{"compound": "wurtzite GaN", "space_group": "P63mc", "system": "Ag on Ga's site, charge 0, spin 1, about Cs symmetry, nucleus: Ga with 4 N at 1.94 to 1.95 Å, 1.94 Å from the atom with the most spin, mean of 2 alike, the lower in axial coupling's size of 2 such", "method": "DFT-HSE06", "remark": "the isotropic part lacks core polarization", "principal value of A(⁶⁹Ga) closest to zero [MHz]": -30.5, "intermediate-magnitude principal value of the ⁶⁹Ga hyperfine tensor [MHz]": -30.8, "⁶⁹Ga principal hyperfine coupling constant (largest in magnitude) [MHz]": -31.9}
{"compound": "β-Ga2O3", "system": "Ge_Ga–Be_Ga, charge +1, spin 1/2, on the Ga site with 4 O at a mean 1.84 Å and the Ga site with 4 O at a mean 1.84 Å, about C1 symmetry, nucleus: Ga with 4 O at 1.84 to 1.87 Å, 3.35 Å from the atom with the most spin", "method": "DFT-HSE06", "remark": "the isotropic part lacks core polarization", "principal value of A(⁶⁹Ga) closest to zero [MHz]": -3.07, "intermediate-magnitude principal value of the ⁶⁹Ga hyperfine tensor [MHz]": -4.15, "⁶⁹Ga principal hyperfine coupling constant (largest in magnitude) [MHz]": -4.41}